Simulation summary

A Mn substitutional on C in 4H-silicon carbide (4H, C(k) site, charge state +2, 3 unpaired electrons, off-center Mn resembling an interstitial-vacancy pair, free-carrier scattering neglected, defect concentration 1×10²⁰ cm⁻³, directionally averaged) was studied in HSE06 (partly with r2SCAN force constants) + T-matrix and Boltzmann transport (remark: the same calculation in r2SCAN missed its lab check on dopants that give free carriers; the defect's scattering is probably a little low; leaves out scattering by the defect's spin or reorientation; from a small supercell, whose images affect the defect strongly), where its k_L (T = 200 K) equals 247 W/mK, its k_L (T = 400 K) equals 113 W/mK and its k_L (T = 600 K) equals 79.5 W/mK. Within PBEsol (partly with r2SCAN force constants) + T-matrix and Boltzmann transport, interstitial Al in cubic BAs (F-43m) (charge +1, no free-carrier scattering, 1e20 defects/cm³) (remark: the same calculation in r2SCAN missed its lab check on dopants that give free carriers; rough, as its electronic state depends on the k-points; the force constants are rough) is found to have a k_L (T = 200 K) of 185 W/mK, a k_L (T = 400 K) of 102 W/mK and a k_L (T = 600 K) of 77.9 W/mK. Within HSE06 (partly with r2SCAN force constants) + T-matrix and Boltzmann transport, a vacancy on N's site in wurtzite InN (P63mc) (charge +3, no free-carrier scattering, 1e20 defects/cm³, averaged over directions) (remark: the same calculation in r2SCAN missed its lab check on dopants that give free carriers; the defect's scattering is probably a little low; a lower structure may have been missed; this charge state may not be the stable one) is found to have a k_L (T = 200 K) of 58.2 W/mK, a k_L (T = 400 K) of 36.1 W/mK and a k_L (T = 600 K) of 26.9 W/mK. Within HSE06 (partly with r2SCAN force constants) + T-matrix and Boltzmann transport, La on Zn's site in wurtzite ZnO (P63mc) (charge +1, no free-carrier scattering, 1e20 defects/cm³, averaged over directions) (remark: the same calculation in r2SCAN missed its lab check on dopants that give free carriers; the defect's scattering is probably a little low) is found to have a k_L (T = 200 K) of 40.2 W/mK, a k_L (T = 400 K) of 22.0 W/mK and a k_L (T = 600 K) of 15.0 W/mK. The tin monovacancy (V_Sn) in rutile stannic oxide (P42/mnm) (-4 charge state, 1 × 10²⁰ defects per cm³, excluding scattering by free carriers, isotropic average) was studied in PBEsol (partly with r2SCAN force constants) + T-matrix and Boltzmann transport (remark: the same calculation in r2SCAN missed its lab check on dopants that give free carriers; the defect's scattering is probably a little low; the change in the bonds probably reaches beyond the atoms calculated; a lower structure may have been missed; this charge state may not be the stable one), where its k_L (T = 200 K) equals 26.6 W/mK, its k_L (T = 400 K) equals 16.1 W/mK and its k_L (T = 600 K) equals 11.7 W/mK. The Er(Al) defect in AlN (aluminum nitride) (neutral defects, 1 × 10²⁰ cm⁻³, directionally averaged) was studied in PBEsol (partly with r2SCAN force constants) + T-matrix and Boltzmann transport (remark: the same calculation in r2SCAN missed its lab check), where its k_L (T = 200 K) equals 132 W/mK, its k_L (T = 400 K) equals 87.6 W/mK and its k_L (T = 600 K) equals 64.9 W/mK. The O(i) defect in GaN (gallium(III) nitride) (charge state +1, 1 unpaired electron, free-carrier scattering neglected, defect concentration 1×10²⁰ cm⁻³, directionally averaged) was studied in PBEsol (partly with r2SCAN force constants) + T-matrix and Boltzmann transport (remark: the same calculation in r2SCAN missed its lab check on dopants that give free carriers; the defect's scattering is probably a little low; leaves out scattering by the defect's spin or reorientation; from a small supercell, whose images affect the defect strongly), where its k_L (T = 200 K) equals 180 W/mK, its k_L (T = 400 K) equals 93.8 W/mK and its k_L (T = 600 K) equals 65.8 W/mK. Within PBEsol (partly with r2SCAN force constants) + T-matrix and Boltzmann transport, the indium monovacancy (V_In) in InAs (indium(III) arsenide) (q = -3, n_def = 1 × 10²⁰ cm⁻³, no scattering by free carriers) (remark: the same calculation in r2SCAN missed its lab check on dopants that give free carriers; the defect's scattering is probably a little low; from a small supercell, whose images affect the defect strongly; the host's gap nearly or wholly closes in this functional; a lower structure may have been missed; this charge state may not be the stable one) is found to have a k_L (T = 200 K) of 9.49 W/mK, a k_L (T = 400 K) of 5.84 W/mK and a k_L (T = 600 K) of 4.27 W/mK. A vanadium substitutional on Ge in zinc-blende Ge0.5Si0.5 (ordered model, q = -1, spin moment 2 μ_B, without phonon-carrier scattering, n_def = 1×10²⁰ cm⁻³) was studied in HSE06 (partly with r2SCAN force constants) + T-matrix and Boltzmann transport (remark: the same calculation in r2SCAN missed its lab check on dopants that give free carriers; leaves out scattering by the defect's spin or reorientation; from a small supercell, whose images affect the defect strongly; the real, disordered material conducts heat much less well), where its k_L (T = 200 K) equals 75.7 W/mK, its k_L (T = 400 K) equals 45.0 W/mK and its k_L (T = 600 K) equals 33.9 W/mK. Within HSE06 (partly with r2SCAN force constants) + T-matrix and Boltzmann transport, the P(i) defect in MgO (magnesia) (q = +3, n_def = 1 × 10²⁰ cm⁻³, no scattering by free carriers) (remark: the same calculation in r2SCAN missed its lab check on dopants that give free carriers; the defect's scattering is probably a little low) is found to have a k_L (T = 200 K) of 41.4 W/mK, a k_L (T = 400 K) of 24.9 W/mK and a k_L (T = 600 K) of 17.8 W/mK. Within HSE06 (partly with r2SCAN force constants) + T-matrix and Boltzmann transport, the As(i) defect in c-boron phosphide (q = -1, n_def = 1 × 10²⁰ cm⁻³, no scattering by free carriers) (remark: the same calculation in r2SCAN missed its lab check on dopants that give free carriers; from a small supercell, whose images affect the defect strongly) is found to have a k_L (T = 200 K) of 217 W/mK, a k_L (T = 400 K) of 109 W/mK and a k_L (T = 600 K) of 79.8 W/mK. Within PBEsol (partly with r2SCAN force constants) + T-matrix and Boltzmann transport, the Sb(Ga) defect in GaP (gallium(III) phosphide) (q = +2, n_def = 1 × 10²⁰ cm⁻³, no scattering by free carriers) (remark: the same calculation in r2SCAN missed its lab check on dopants that give free carriers; the defect's scattering is probably a little low) is found to have a k_L (T = 200 K) of 78.1 W/mK, a k_L (T = 400 K) of 41.0 W/mK and a k_L (T = 600 K) of 27.6 W/mK. Interstitial Ni in zinc-blende InP (F-43m) (neutral, 1e20 defects/cm³) was studied in r2SCAN + T-matrix and Boltzmann transport (remark: this method missed its lab check), where its k_L (T = 200 K) equals 28.4 W/mK, its k_L (T = 400 K) equals 16.0 W/mK and its k_L (T = 600 K) equals 11.3 W/mK. Within r2SCAN + T-matrix and Boltzmann transport, the Na(Al) defect in zinc-blende aluminium phosphide (q = -2, n_def = 1 × 10²⁰ cm⁻³, no scattering by free carriers) (remark: this method missed its lab check on dopants that give free carriers; the defect's scattering is probably a little low) is found to have a k_L (T = 200 K) of 65.1 W/mK, a k_L (T = 400 K) of 37.0 W/mK and a k_L (T = 600 K) of 26.6 W/mK. The As(O) defect in bixbyite indium sesquioxide (Ia-3) (defect charge +1, As in a relaxed off-site position, scattering by free carriers excluded, 1e20 defects per cm³) was studied in PBEsol (partly with r2SCAN force constants) + T-matrix and Boltzmann transport (remark: the same calculation in r2SCAN missed its lab check on dopants that give free carriers; the defect's scattering is probably a little low), where its k_L (T = 200 K) equals 13.3 W/mK, its k_L (T = 400 K) equals 7.09 W/mK and its k_L (T = 600 K) equals 5.09 W/mK. The oxygen monovacancy (V_O) in beta-gallia (4-fold coordinated O site, charge state 0, defect density 1e20 cm^-3, isotropic average) was studied in HSE06 (partly with r2SCAN force constants) + T-matrix and Boltzmann transport (remark: the same calculation in r2SCAN missed its lab check; a lower structure may have been missed; this charge state may not be the stable one), where its k_L (T = 200 K) equals 20.9 W/mK, its k_L (T = 400 K) equals 10.3 W/mK and its k_L (T = 600 K) equals 6.94 W/mK. Within PBEsol (partly with r2SCAN force constants) + T-matrix and Boltzmann transport, the B(Al) defect in AlSb (aluminum antimonide) (with 1 × 10²⁰ cm⁻³ of charge-neutral defects) (remark: the same calculation in r2SCAN missed its lab check) is found to have a k_L (T = 200 K) of 40.9 W/mK, a k_L (T = 400 K) of 20.8 W/mK and a k_L (T = 600 K) of 13.7 W/mK. The Ce(C) defect in cubic diamond (carbon) (with 1 × 10²⁰ cm⁻³ of charge-neutral defects) was studied in r2SCAN + T-matrix and Boltzmann transport (remark: this method missed its lab check), where its k_L (T = 200 K) equals 431 W/mK, its k_L (T = 400 K) equals 372 W/mK and its k_L (T = 600 K) equals 347 W/mK. Within HSE06 (partly with r2SCAN force constants) + T-matrix and Boltzmann transport, the Al(i) defect in GaAs (gallium(III) arsenide) (q = +1, n_def = 1 × 10²⁰ cm⁻³, no scattering by free carriers) (remark: the same calculation in r2SCAN missed its lab check on dopants that give free carriers; the defect's scattering is probably a little low) is found to have a k_L (T = 200 K) of 34.5 W/mK, a k_L (T = 400 K) of 19.7 W/mK and a k_L (T = 600 K) of 14.0 W/mK. The Pt(Zn) defect in rhombohedral ZnInGaO4 (indium gallium zinc oxide) (R3m) (orientationally averaged, ordered configuration, 1×10²⁰ cm⁻³ defects in the +2 charge state with 2 unpaired electrons each, without scattering by free carriers) was studied in HSE06 (partly with r2SCAN force constants) + T-matrix and Boltzmann transport (remark: the same calculation in r2SCAN missed its lab check on dopants that give free carriers; the defect's scattering is probably a little low; leaves out scattering by the defect's spin or reorientation; the real, disordered material conducts heat much less well), where its k_L (T = 200 K) equals 23.0 W/mK, its k_L (T = 400 K) equals 12.0 W/mK and its k_L (T = 600 K) equals 8.32 W/mK. Interstitial V in diamond cubic Si (Fd-3m) (charge +2, 3 unpaired electrons, no free-carrier scattering, 1e20 defects/cm³) was studied in r2SCAN + T-matrix and Boltzmann transport (remark: this method missed its lab check on dopants that give free carriers; leaves out scattering by the defect's spin or reorientation), where its k_L (T = 200 K) equals 148 W/mK, its k_L (T = 400 K) equals 74.6 W/mK and its k_L (T = 600 K) equals 51.1 W/mK. Within r2SCAN + T-matrix and Boltzmann transport, the As(O) defect in sapphire (aluminium oxide) (orientationally averaged, 1×10²⁰ cm⁻³ defects in the +5 charge state, As displaced on relaxation into an interstitial–vacancy-like pair, without phonon–carrier scattering) (remark: this method missed its lab check on dopants that give free carriers; the defect's scattering is probably a little low) is found to have a k_L (T = 200 K) of 30.4 W/mK, a k_L (T = 400 K) of 17.3 W/mK and a k_L (T = 600 K) of 12.8 W/mK. Within PBEsol (partly with r2SCAN force constants) + T-matrix and Boltzmann transport, the Sn(Zn) defect in ZnSe (zinc(II) selenide) (q = +2, n_def = 1 × 10²⁰ cm⁻³, no scattering by free carriers) (remark: the same calculation in r2SCAN missed its lab check on dopants that give free carriers; the defect's scattering is probably a little low; the change in the bonds probably reaches beyond the atoms calculated) is found to have a k_L (T = 200 K) of 22.0 W/mK, a k_L (T = 400 K) of 11.0 W/mK and a k_L (T = 600 K) of 7.04 W/mK. The B(i) defect in β-silicon nitride (+1 charge state, 1 × 10²⁰ defects per cm³, excluding scattering by free carriers, isotropic average) was studied in HSE06 (partly with r2SCAN force constants) + T-matrix and Boltzmann transport (remark: the same calculation in r2SCAN missed its lab check on dopants that give free carriers; the defect's scattering is probably a little low; this method makes the pure crystal's conductivity far too high), where its k_L (T = 200 K) equals 162 W/mK, its k_L (T = 400 K) equals 83.4 W/mK and its k_L (T = 600 K) equals 57.6 W/mK.